{"formula": "BeZnTe2", "sg": "Cm", "case": "(010)-oriented surface, d_slab = 4.1 Å", "xc": "HISS", "calculated minimum direct energy gap [eV]": 3.825}
{"formula": "MnGa", "sg": "R-3m", "case": "Cu substituting for Mn (site 1 of 3), 1 in 13", "xc": "r2SCAN", "electronic density of states near the Fermi level (within about 0.4 eV) [states/eV per atom]": 0.538, "spin polarisation in the vicinity of the Fermi level [%]": -51.96, "net μ_spin per cell [Bohr magnetons]": 39.04, "highest spin magnetic moment among all atomic sites [Bohr magnetons]": 3.565}
{"formula": "Ga13Si2Al5B5As25", "sg": "Cm", "case": "middle dopant–dopant configuration", "xc": "HSE06", "remark": "doubtful: it includes the strain energy of another functional's geometry", "pair interaction energy E_int (negative values indicate attraction) [eV]": 0.263}
{"formula": "NaFeGe2O6 pyroxene", "case": "(001)-oriented surface, d_slab = 7.9 Å", "xc": "r2SCAN+rVV10", "remark": "not the ground state", "electron affinity χ [eV]": 6.44}
{"formula": "EuGe2-type BaSi2", "case": "Ni_i^0, periodic cell with 54 atoms", "xc": "r2SCAN", "electronic density of states near the Fermi level (within about 0.4 eV) [states/eV per atom]": 0.280}
{"formula": "PdAu3Sn6", "sg": "P21/c", "xc": "HSE06", "electronic density of states near the Fermi level (within about 0.4 eV) [states/eV per atom]": 0.315}
{"formula": "Pt2SSe2Te", "sg": "Cm", "case": "P_S (site 1 of 2), substituted fraction x = 1/6", "xc": "r2SCAN+D3(BJ)", "substitution energy [eV]": 0.42}
{"formula": "Pt4Ag2SeS5", "sg": "Cm", "xc": "PET-OMat-S+D3(BJ) (machine-learned potential)", "atomic volume [Å³/atom]": 18.2}
{"formula": "Ni3Au2CuSn6", "sg": "P-3m1", "xc": "OFR2", "electronic density of states near the Fermi level (within about 0.4 eV) [states/eV per atom]": 0.437}
{"formula": "zinc-blende CdTe", "case": "Hf_Cd, substituted fraction x = 1/16", "xc": "PET-OMat-S (machine-learned potential)", "substitution energy [eV]": 1.02}
{"formula": "Ba2MgH6", "sg": "Fm-3m", "xc": "rev-vdW-DF2", "calculated energy gap [eV]": 2.47}
{"formula": "Pd2Au3Sn2", "sg": "C2/m", "case": "(100)-oriented surface, d_slab = 9.2 Å", "xc": "PET-OMat-S (machine-learned potential)", "specific surface energy [J m⁻²]": 0.77}
{"formula": "Lu2SiO5", "sg": "P21/c", "case": "Li_Si, substituted fraction x = 1/4", "xc": "PBEsol", "net μ_spin per cell [Bohr magnetons]": 3, "highest spin magnetic moment among all atomic sites [Bohr magnetons]": 0.615}
{"formula": "Sr2Ag", "sg": "I4/mcm", "case": "(101)-oriented surface, d_slab = 7.9 Å", "xc": "HSE06", "electronic density of states near the Fermi level (within about 0.2 eV) [states/eV per atom]": 0.596}
{"formula": "TiAl2", "sg": "P63/mmc", "case": "(10-10)-oriented surface, d_slab = 4.4 Å", "xc": "HSE06", "electronic density of states near the Fermi level (within about 0.2 eV) [states/eV per atom]": 0.547}
{"formula": "VOF", "sg": "Pnma", "case": "(100)-oriented surface, d_slab = 10.5 Å", "xc": "HSE06", "electron affinity χ [eV]": 3.15}